Computed values

| compound | space group | system | theory | result |
|---|---|---|---|---|
| Si2CGe | P3m1 | +1.6% biaxial strain in the (0001) plane | vdW-DF3-opt1 | D(E) averaged from about 0.2 eV below to about 0.2 eV above EF 0.199 states/eV per atom; ⟨vF⟩ 4.358 10⁵ m/s; total energy per atom referenced to zero strain 5.060 meV/atom; ⟨σ∥⟩ (tension positive) 3.409 GPa |
| BaAg2Ge2 | I4/mmm | - | HSE12s+SOC | D(E) averaged from about 0.2 eV below to about 0.2 eV above EF 0.331 states/eV per atom |
| Mg6LaSc | P4/mmm | - | LDA+SOC | D(E) averaged from about 0.2 eV below to about 0.2 eV above EF 0.606 states/eV per atom |
| CdNi2Si2 | I4/mmm | - | SCAN | D(E) averaged from about 0.2 eV below to about 0.2 eV above EF 0.466 states/eV per atom |